Simulation summary

Crystal  Symmetry  System  Method  Remark  Summed spin population Σρ(Hf) [electrons]  Summed spin population Σρ(N) [electrons]  Summed spin population Σρ(O) [electrons]
HfO2  #29  N(O)-V(O) pair, defect charge 0, S = 1/2, O positions (3 × Hf, d_avg = 2.10 Å) and (4 × Hf, d_avg = 2.18 Å), ~C1 point symmetry  r2SCAN on HSE06 geometries  the electron may be partly the host's own  0.63  0.06  0.31